First-principles data

compound & symmetry & system & functional & remark & result \\
\hline
rutile GeO2 & - & oxygen divacancy & HSE06 hybrid DFT & v_O–v_O(+4) may not be converged & transition level ε(2+/4+) measured from the VBM 1.38 eV; transition level ε(2+/4+) measured down from the CBM 2.36 eV \\
BaNiZrS3 & #63 & (001) facet, terminated by a half layer of BaNiS, with S beneath & r2SCAN meta-GGA & - & outward relaxation of surface Ba atoms relative to the slab center -0.38 Å; outward relaxation of surface S atoms relative to the slab center 0.18 Å; outward relaxation of surface Ni atoms relative to the slab center -0.28 Å \\
Zn4O3S & #121 & (110) facet, Zn2OS-terminated, with Zn beneath, from the bulk band edges & HSE06 hybrid DFT & - & EA 5.0 eV \\
HgZnS2 & P-4m2 & interstitial Hg & r²SCAN with HSE06 band edges & further charges may be stable & transition level ε(0/2+) measured from the VBM 1.43 eV; transition level ε(0/2+) measured down from the CBM 0.11 eV \\
zeta-Nb2O5 & - & H in an interstitial position & r²SCAN with HSE06 band edges & further charges may be stable & photoluminescence linewidth at 300 K for recombination of a valence-band hole with the defect in charge state 0 0.57 eV \\
SnxTi1−xSe2 (x = 0.242) & #164 & random mixed crystal & r²SCAN+rVV10 & - & formation enthalpy -1.1 eV/atom \\
Tl2CdGeTe4 & #121 & (110) facet, terminated by a half layer of Tl, with Te beneath, from the bulk band edges & r²SCAN+rVV10 & - & EA 3.8 eV \\
CuAu-I ordered In0.5Ga0.5As & #115 & Si replacing Ga complexed with Si replacing In, an ordered alloy & HSE06 hybrid DFT & Si_Ga–Si_In(+2) can rearrange into a lower defect; shallow levels aren't counted & only stable defect charge 2 e \\
ordered GeSe0.25S0.75 & #2 & As replacing Ge, site 2i at 0.11 0.25 0.12 & HSE06 hybrid DFT & - & transition level ε(1-/1+) measured from the VBM 0.99 eV; transition level ε(1-/1+) measured down from the CBM 0.65 eV \\
Ca3Al2P4 & #15 & hole trapped by its own lattice distortion & r2SCAN meta-GGA & no self-trapped carrier was found & trapping energy E_trap 0.00 eV \\
NbFeGe & #38 & neutral vacancy on the Nb sublattice, site 2a at 0 0 0, Nb-rich & r2SCAN meta-GGA & - & formation energy E_f 2.0 eV \\
Pd3Se2 & #155 & (11-20) facet, terminated by a half layer of Pd, with 2 Se beneath & r2SCAN meta-GGA & - & WF 4.7 eV \\